Computed values

compound & case & functional & remark & result \\
\hline
hydroxyl-covered monoclinic ZrO2(-111) with a bridging OH density of 4.5 × 10¹⁴ cm⁻² & C atom (bonded to 2 H, C and Si) of intact adsorbed Si(nPr)(OMe)3, areal coverage of 0.75 per square nanometer & HSE06 ΔSCF on r²SCAN+rVV10 geometries & not checked against measurements; a bond of the surface opens & core-level C 1s binding-energy shift (relative to C bonded to 2 H, C and Si in gaseous Si(nPr)(OMe)3) -0.57 eV \\
hydroxylated monoclinic HfO2(-111), with 2.3 terminal OH and 2.3 bridging OH per nm² & C atom (in C8H10O2Ru; bonded to 3 C and Ru; one of 2 alike) of the adsorbed product of the step Ru(dmbd)(CO)3 → Ru(dmbd)(CO)2* + CO (dmbd = 2,3-dimethylbutadiene), coverage 0.76 per nm² & HSE06 ΔSCF on r²SCAN+rVV10 geometries & not checked against measurements; the product may have lower forms & core-level C 1s binding-energy shift (relative to C bonded to 3 C and Ru in gaseous Ru(dmbd)(CO)3) -1.08 eV \\
(101) surface of α-cristobalite SiO2 bearing 2.4 trimethylsiloxy and 2.4 OH groups per square nanometer & C atom (in a molecule with no bond to the surface; bonded to 3 H and N; one of 6 alike) of intact adsorbed HfCp(NMe2)3, areal coverage of 0.61 per square nanometer & PBEsol ΔSCF on r²SCAN+rVV10 geometries & not checked against measurements; one of several forms of this termination & C 1s BE shift with respect to C attached to 3 H and one N in the free CpHf(NMe2)3 molecule -0.76 eV \\
O-precovered Ru(0001) (0.25 ML, hcp sites, 2×2) & C atom (bonded to 3 H and C; one of 3 alike) of intact adsorbed tBuCOOH, areal coverage of 0.99 per square nanometer & r²SCAN ΔSCF on r²SCAN+rVV10 geometries & not checked against measurements; the hole is probably overscreened in this small cell; a charge-transfer final state, so the main line may lie higher & core-level C 1s binding-energy shift (relative to C bonded to 3 H and C in gaseous tBuCOOH, a mean over 3 such atoms, after adding the adsorbate-free surface's work function) 0.09 eV; final-state (screening) part of the C 1s shift (relative to C bonded to 3 H and C in gaseous tBuCOOH, a mean over 3 such atoms, after adding the adsorbate-free surface's work function) -0.80 eV \\